DFT results

r2SCAN run on orthorhombic Ag1 Cr1 Se4 Sn1 [Imma, No. 74], 119Sn nuclear gamma resonance (NGR) spectrum finished: Sn IS vs. CaSnO3 or SnO2 = 1.58 mm/s, ΔEQ(Sn) = 0.25 mm/s, tin electric field gradient (Vzz) = -2.97 ×10²¹ V/m², EFG asymmetry parameter η at the Sn site = 0.26